Computed values

* tetragonal RbAu4TlP2 (I-4): HSE06 theoretical bandgap 1.37 eV
* orthorhombic AcMg2VN4 (Pmn2_1): HSE06 theoretical bandgap 3.39 eV
* trigonal Ta2NbSe4S2 (P3m1): r2SCAN+rVV10 formation energy -1.02 eV/atom
* tetragonal La2FePtN (P4/mmm): r2SCAN nearest-neighbour Fe–N distance 1.84 Å, nearest-neighbour La–N distance 2.62 Å, nearest-neighbour La–Pt distance 3.20 Å
* monoclinic CsCO2N5 (C2/c): r2SCAN Bader partial charge averaged over Cs sites 0.92 e, Bader partial charge averaged over C sites 1.42 e, Bader partial charge averaged over O sites -0.50 e, Bader partial charge averaged over N sites -0.27 e
* tetragonal Eu2IrH5 (I4mm): r2SCAN nearest-neighbour Ir–H distance 1.68 Å, nearest-neighbour Eu–H distance 2.61 Å
* monoclinic CsSbS6 (P2_1/c): r2SCAN+rVV10 formation energy -0.46 eV/atom
* monoclinic HfTeSe4 (C2/m): r2SCAN+rVV10 C44 38.4 GPa, C55 26.7 GPa, C66 12.9 GPa, C15 -11.3 GPa, C25 -2.7 GPa, C35 -25.5 GPa
* hexagonal Ti2RhAuAl2 (P-6m2): r2SCAN Fermi-level DOS projected onto Ti 3d orbitals (per eV per Ti atom) 0.84, Fermi-level DOS projected onto Rh 4d orbitals (per eV per Rh atom) 0.32, Fermi-level DOS projected onto Au 5d orbitals (per eV per Au atom) 0.10, Fermi-level DOS projected onto Al 3p orbitals (per eV per Al atom) 0.25
* tetragonal BaCrF4 (I4/mcm): r2SCAN+U ∂E_g/∂p 11.4 meV/GPa, theoretical ∂E_g/∂(ln V) -0.68 eV, theoretical V(∂E_g^dir/∂V) 0.06 eV, volume dependence of the magnetic moment, ∂ln m/∂ln V 0.03, bulk modulus 59.7 GPa
* hexagonal Ta2Ni3Zn (P6_3/mmc): r2SCAN size of the Ni NMR quadrupolar coupling C_Q 3.61 MHz, highest zero-field quadrupole resonance frequency of the Ni nuclei 1.99 MHz, V_zz(Zn) -2.00 ×10²¹ V/m², EFG asymmetry parameter η at the Zn site 0.00, size of the Zn NMR quadrupolar coupling C_Q 5.91 MHz, highest zero-field quadrupole resonance frequency of the Zn nuclei 1.77 MHz
* orthorhombic ordered SrMg2.5Zn2.5 (Pmmm): r2SCAN ε_1 at 633 nm -16, dielectric loss factor ε″ at 633 nm wavelength 20